Formula, System, Functional, Total energy per atom referenced to zero strain [meV/atom], Shear stress [GPa]
zinc-blende GaSb, +1.5% shear deformation between [110] and [001], AM05, 0.747, 0.572